Computed values

Calculations on interstitial fluorine in an amorphous HfO<sub>2</sub>–amorphous SiO<sub>2</sub> dielectric stack between TiN(001) electrodes, O-rich by 1.7 atoms per nm² (2.6 Å inside the electrode from interface 1 (with the amorphous HfO2), 8.6×10¹³ per cm²) with PBEsol (remark: one site in one model) yield a Bader charge of the F atom of -0.81 e. With r²SCAN+rVV10, we obtain for a C atom (in C5HF6O2; bonded to 3 F and C; C-F 1.33 to 1.34 Å, C-C 1.54 Å) of reacted hexafluoroacetylacetone (enol) (split into C5HF6O2 (on Hf) and H (on O)) on F-terminated monoclinic HfO<sub>2</sub>(001) (7.6 bridging F/nm²) (adsorbed at an areal density of 0.95/nm²) (remark: one of several forms of this termination; the surface is metastable, as it has a lower form; other products may be lower) a height relative to the topmost heavy atom of the surface before adsorption of 3.0 Å. Calculations on a zinc dopant on an yttrium site (ZnY) in cubic yttrium oxide (Y site type: 6 × O at mean 2.28 Å, spin polarization 3 μB at q = +2 and 2 μB at q = +1, metastable minimum used for q = +2) with DD-r²SCAN (remark: the same atoms are lower as another defect; such values missed their lab check) yield an emission bandwidth at 0 K for electron capture by a center of charge +2 of 0.58 eV. With binary-encounter-Bethe (BEB) theory on G0W0 levels//ωB97X-D3(BJ), we obtain for gaseous Al(allyl)Me2 (name: (allyl)dimethylaluminium) (remark: this method missed its lab check) a maximum total ionisation cross section by electron impact of 18.1 Å². Calculations on the Mo-O pair (Mo on Ru's site and interstitial O) in hexagonal Ru (ruthenium) (P6<sub>3</sub>/mmc) (96 atoms in the defect-free supercell) with r2SCAN (remark: not checked against measurements) yield a binding energy of the lowest-energy configuration found (positive = attractive) of 0.496 eV. Calculations on As substituting for one Ti atom at a depth of 3.8 Å in Si/Ti-terminated Ti<sub>5</sub>Si<sub>3</sub>(0001) with r²SCAN+rVV10 on rescaled rev-vdW-DF2 geometries (remark: the same calculation in rev-vdW-DF2 missed its lab check on pure metals; the slab may have a lower magnetic state) yield an E<sub>subst</sub> for As replacing Ti, with μ(As) = E(AsH<sub>3</sub>, gas) − (3/2)E(H<sub>2</sub>, gas) and μ(Ti) = E(solid Ti) per atom of 1.96 eV. Calculations on a V_O–N complex near the o-Hf<sub>0.5</sub>Zr<sub>0.5</sub>O<sub>2</sub>(100)/a-SiO<sub>2</sub> interface (0.3 Å from interface 1, on the orthorhombic Hf<sub>0.5</sub>Zr<sub>0.5</sub>O<sub>2</sub> side) with r2SCAN (remark: one site in one model; the passivant doesn't stay bonded at the defect; includes a wider rearrangement of the stack; its depth differs with its charge; the same calculation in HSE06 missed its lab check) yield a (+5/+3) charge transition level above the VBM of orthorhombic Hf<sub>0.5</sub>Zr<sub>0.5</sub>O<sub>2</sub> of 0.98 eV. Calculations on a C atom (bonded to H, 2 C and Co, and to Rh of the surface) of intact adsorbed CoCp2 on clean Rh(111) surface (adsorbed at an areal density of 1.01/nm²) with RPBE ΔSCF on r²SCAN+rVV10 geometries (remark: its lab check passed, but had no case like this; partly dissociated, with a bond stretched by over 18%; includes a rearrangement of the slab) yield a C 1s binding energy (referenced to the Fermi level, calibrated to one measured line) of 284.38 eV. With RPBE on rescaled r²SCAN geometries, we obtain for the In-Ni pair (In on Ag's site and Ni on Ag's site) in cubic Ag (silver) (Fm-3m) (108 atoms in the defect-free supercell) (remark: the same calculation in r2SCAN missed its lab check on indium's pairs in Cu and Ag) a binding energy of the lowest-energy configuration found (positive = attractive) of 0.080 eV. With HSE06 ΔSCF, we obtain for a C atom (bonded to 1 P at 1.92 Å and 3 Si at 1.92 to 1.95 Å; bonded to the added P; 1.2 Å into the 4H-SiC from the interface at the Si face (0001) of 4H-SiC) at a Si dangling bond (backed by three C) with P in place of the Si (charge 0; 0.5 Å into the 4H-SiC from the interface at the Si face (0001) of 4H-SiC) in a stack of SiO<sub>2</sub> on the {0001} faces of 4H-SiC (structural model 3) (remark: atoms' shifts narrowly missed their lab check; one small model of the interface) a ΔE<sub>B</sub>(C 1s) relative to the same atom in the defect-free system of 0.31 eV. Calculations on antipolar orthorhombic (Pbca) ZrO2 with Y on 6.25% of the cation sites and Nb on 6.25% of the cation sites (clamped to the polar phase's (001) plane at +2% biaxial strain, in its own lowest orientation, one quasi-random Zr28Y2Nb2O64 cell) with HSE06 on r²SCAN+rVV10 geometries (remark: not checked against measurements) yield a calculated bandgap energy (counting any defect levels) of 4.62 eV. With PBEsol on r²SCAN geometries, we obtain for vacancy-mediated migration of osmium in orthorhombic TiSi (titanium monosilicide) (Pnma) (Ti-site substitution plus Ti vacancy, b < c < a cell convention) (remark: not checked against measurements) a solute–vacancy binding enthalpy at 0 K (positive when the pair is bound) of 0.51 eV. With LAK on r²SCAN geometries, we obtain for a Ga atom (bonded to 4 O at 1.81 to 1.89 Å) in amorphous Ga-Zn-O with Ga:Zn = 1:5 (pristine, quenched model 6) (remark: such values missed their lab check; a learned potential made the glass; the sign means little, as η is near 1) a ⁷¹Ga quadrupole coupling constant (C_Q) of -12.0 MHz. With HSE06-D3(BJ) on r²SCAN+rVV10 geometries, we obtain for one Br atom on free-standing monolayer 1H-WSe<sub>2</sub> with a double Se vacancy spanning both faces at minimum separation (remark: r2SCAN+rVV10 missed the one such barrier measured; bonds of the sheet break open; new bonds form within the sheet; an electronic state is unsure; partly strain, at r2SCAN+rVV10's lattice constant) an E(TS) − E(sheet) − E(free atom) for passage through the sheet of -0.22 eV, a through-sheet TS energy relative to ½ Br<sub>2</sub> of 0.93 eV and an energy at the highest point of the path through the sheet, relative to an adatom on the pristine sheet of 0.63 eV. Calculations on Be on Sb's site in rhombohedral Sb2Te3 (R-3m) with DD-RSH-CAM yield a nearest-neighbour distance d<sub>NN</sub> of Be (neighbour: Te), charge -1 of 2.39 Å and an off-centre displacement of the Be atom at charge -1 of 1.04 Å. Calculations on Br migration by the interstitial mechanism in cubic BAs (F-43m) (path: the lowest for long-range travel, charge -1) with HSE06 (remark: a rival form or path lies close; not checked against measurements) yield a lowest principal value of the elastic dipole difference, saddle point minus orientation-averaged ground state (positive = expansive) of -14.6 eV, an intermediate principal value of the saddle-point elastic dipole tensor relative to the orientation-averaged ground state (positive = expansive) of 6.0 eV and a max. principal value of the migration dipole tensor, transition state minus orientational average of the ground state (> 0 for expansion) of 7.5 eV.